DFT results

HISS gives Fe2Si (space group P-3m1) (-0.5% biaxial strain in the (0001) plane) an average DOS within approximately ±0.2 eV of the Fermi level of 0.198 states/eV per atom, an electron spin polarization in an energy window around EF of -12.58 % and a maximum site-projected spin moment of 3.143 Bohr magnetons.
HSE06 hybrid DFT gives BaCa (space group Pmmn) an average DOS within approximately ±0.2 eV of the Fermi level of 0.938 states/eV per atom and a mean Fermi speed of 2.552 10⁵ m/s.